First-principles data

## ScAl7N8 (space group Cm), Ru on Al's site, an ordered alloy, on the 2a site with 4 N neighbours at a mean 1.91 Å
DD-RSH-CAM results
nearest-neighbour distance d_NN of Ru (neighbour: N), charge +3: 1.82 angstrom
distance of the Ru atom from the lattice site, charge +3: 0.13 angstrom
nearest-neighbour distance d_NN of Ru (neighbour: N), charge +2: 1.86 angstrom
distance of the Ru atom from the lattice site, charge +2: 0.25 angstrom
nearest-neighbour distance d_NN of Ru (neighbour: N), charge +1: 1.89 angstrom
distance of the Ru atom from the lattice site, charge +1: 0.33 angstrom

## h-BN (space group P63/mmc), interstitial Ru
HSE06 hybrid DFT results
nearest-neighbour distance d_NN of Ru (neighbour: N), charge +2: 2.19 angstrom
nearest-neighbour distance d_NN of Ru (neighbour: N), charge +1: 2.23 angstrom
nearest-neighbour distance d_NN of Ru (neighbour: B), charge 0: 2.33 angstrom
nearest-neighbour distance d_NN of Ru (neighbour: B), charge -1: 2.11 angstrom
nearest-neighbour distance d_NN of Ru (neighbour: B), charge -2: 2.01 angstrom

## monoclinic YAl3N4 (space group Cm), Ru_Al, an ordered alloy, on the 2a site with 4 N neighbours at a mean 1.95 Å
r2SCAN meta-GGA results
remark: this charge state isn't settled
nearest-neighbour distance d_NN of Ru (neighbour: N), charge -2: 2.19 angstrom
distance of the Ru atom from the lattice site, charge -2: 0.13 angstrom

## Ta3N5 (space group Cmcm), Ru on Ta's site, on the 8f site with 6 N neighbours at a mean 2.09 Å
HSE06 hybrid DFT results
nearest-neighbour distance d_NN of Ru (neighbour: N), charge -2: 2.04 angstrom
distance of the Ru atom from the lattice site, charge -2: 0.12 angstrom

## monoclinic InAl7N8 (space group Cm), Ru_In, an ordered alloy
HSE06 hybrid DFT results
nearest-neighbour distance d_NN of Ru (neighbour: N), charge +2: 1.87 angstrom
distance of the Ru atom from the lattice site, charge +2: 0.09 angstrom
nearest-neighbour distance d_NN of Ru (neighbour: N), charge +1: 1.92 angstrom
distance of the Ru atom from the lattice site, charge +1: 0.10 angstrom
nearest-neighbour distance d_NN of Ru (neighbour: N), charge 0: 1.99 angstrom
distance of the Ru atom from the lattice site, charge 0: 0.16 angstrom

## wurtzite GaN (space group P63mc), Ru on Ga's site
HSE06 hybrid DFT results
nearest-neighbour distance d_NN of Ru (neighbour: N), charge -1: 2.12 angstrom
distance of the Ru atom from the lattice site, charge -1: 0.08 angstrom